With r2SCAN meta-GGA, we obtain for Si<sub>5</sub>Ge<sub>7</sub> (space group C2) an electron effective mass m* of 0.18 m₀.
With PBE+D3, we obtain for NaGe<sub>3</sub>P<sub>3</sub> (space group Pmc2<sub>1</sub>) (-2% biaxial strain in the (001) plane) an electron effective mass m* of 0.38 m₀.
With DFT (PBEsol), we obtain for orthorhombic magnesium silicon nitride (-1% biaxial strain in the (100) plane) an electron effective mass m* of 0.36 m₀.
With DFT-LDA, we obtain for monoclinic RbK₅Cl₆ (space group C2/m) ((100) biaxial strain, ε = +2.25%) an electron effective mass m* of 0.43 m₀.